Crystal & Space group & Method & Result \\
\hline
La1 Pt1 Zn2 & No. 63 & r2SCAN meta-GGA & worst-axis ρ_0λ 27.1 ×10⁻¹⁶ Ω m² \\
Ca2 Cu1 Ge4 Ir3 & No. 115 & r2SCAN meta-GGA & worst-axis ρ_0λ 27.9 ×10⁻¹⁶ Ω m² \\
Mn9 Nb2 Y1 & No. 12 & r2SCAN meta-GGA & worst-axis ρ_0λ 89.1 ×10⁻¹⁶ Ω m² \\
Au1 Ir1 Zn2 & No. 139 & r2SCAN meta-GGA & worst-axis ρ_0λ 14.2 ×10⁻¹⁶ Ω m² \\
Cr1 O6 V2 & No. 12 & r2SCAN+U & worst-axis ρ_0λ 309 ×10⁻¹⁶ Ω m²; degree of spin polarization of the current 100 % \\
Ca2 Mg1 Rh3 & No. 194 & r2SCAN meta-GGA & worst-axis ρ_0λ 62.8 ×10⁻¹⁶ Ω m² \\
Mg1 Pd2 Zn2 & No. 127 & r2SCAN meta-GGA & worst-axis ρ_0λ 11.7 ×10⁻¹⁶ Ω m² \\
Ge3 Pd4 Si1 Sr2 & No. 115 & r2SCAN meta-GGA & worst-axis ρ_0λ 36.7 ×10⁻¹⁶ Ω m² \\
BaSrGa2Ge2 & P63/mmc & r2SCAN meta-GGA & worst-axis ρ_0λ 25.2 ×10⁻¹⁶ Ω m² \\
C1 Hf1 Sn1 Zr1 & No. 186 & r2SCAN meta-GGA & worst-axis ρ_0λ 21.4 ×10⁻¹⁶ Ω m² \\
Ge5 Ir3 Y2 & No. 72 & r2SCAN meta-GGA & worst-axis ρ_0λ 33.1 ×10⁻¹⁶ Ω m² \\
Mg1 Sc2 Zr1 & No. 99 & r2SCAN meta-GGA & worst-axis ρ_0λ 945 ×10⁻¹⁶ Ω m² \\
Au3 Pt3 Zr2 & No. 155 & r2SCAN meta-GGA & worst-axis ρ_0λ 26.5 ×10⁻¹⁶ Ω m² \\
Mn4Pt15Sn & P4/mmm & r2SCAN meta-GGA & worst-axis ρ_0λ 18.9 ×10⁻¹⁶ Ω m²; degree of spin polarization of the current 22 % \\
Ca3 Ga3 Pt2 & No. 63 & r2SCAN meta-GGA & worst-axis ρ_0λ 70.8 ×10⁻¹⁶ Ω m² \\
Ni3InSn5 & P6/mmm & r2SCAN meta-GGA & worst-axis ρ_0λ 13.1 ×10⁻¹⁶ Ω m² \\
C1 Ga1 Hf2 & No. 160 & r2SCAN meta-GGA & worst-axis ρ_0λ 117 ×10⁻¹⁶ Ω m² \\
Ca3 Sr2 Zn2 & No. 12 & r2SCAN meta-GGA & worst-axis ρ_0λ 53.5 ×10⁻¹⁶ Ω m²; degree of spin polarization of the current -6 % \\
MgZn2-type TmRe2 & - & r2SCAN meta-GGA & worst-axis ρ_0λ 14.3 ×10⁻¹⁶ Ω m² \\
Ag2 Cu1 Pd5 & No. 139 & r2SCAN meta-GGA & worst-axis ρ_0λ 10.0 ×10⁻¹⁶ Ω m² \\
As1 Ge1 P1 Sn1 & No. 156 & r2SCAN+rVV10 & worst-axis ρ_0λ 915 ×10⁻¹⁶ Ω m² \\
C3 Hf5 Sn2 & No. 166 & r2SCAN meta-GGA & worst-axis ρ_0λ 35.8 ×10⁻¹⁶ Ω m² \\
Mn1 Ni1 Rh1 Sn1 & No. 119 & r2SCAN meta-GGA & worst-axis ρ_0λ 14.8 ×10⁻¹⁶ Ω m²; degree of spin polarization of the current 48 % \\
Ba3 P4 Pd4 & No. 12 & r2SCAN meta-GGA & worst-axis ρ_0λ 32.2 ×10⁻¹⁶ Ω m² \\
Ba1 Ca2 Pt1 Sr1 & No. 123 & r2SCAN meta-GGA & worst-axis ρ_0λ 29.2 ×10⁻¹⁶ Ω m² \\
Al1 Ge7 Ti4 & No. 119 & r2SCAN meta-GGA & worst-axis ρ_0λ 96.6 ×10⁻¹⁶ Ω m² \\
Hf3 Pt4 Sc1 & No. 6 & r2SCAN meta-GGA & worst-axis ρ_0λ 17.9 ×10⁻¹⁶ Ω m² \\
N1 O1 Ti4 & No. 109 & r2SCAN meta-GGA & worst-axis ρ_0λ 22.8 ×10⁻¹⁶ Ω m² \\
Ag3 Yb5 & No. 140 & r2SCAN meta-GGA & worst-axis ρ_0λ 31.2 ×10⁻¹⁶ Ω m² \\
Hf8Co3Pd & C222 & r2SCAN meta-GGA & worst-axis ρ_0λ 32.9 ×10⁻¹⁶ Ω m²; degree of spin polarization of the current -33 % \\
La6 Sb5 Sn1 & No. 12 & r2SCAN+rVV10 & worst-axis ρ_0λ 36.3 ×10⁻¹⁶ Ω m² \\
Au3 Ge1 La2 & No. 69 & r2SCAN meta-GGA & worst-axis ρ_0λ 27.6 ×10⁻¹⁶ Ω m² \\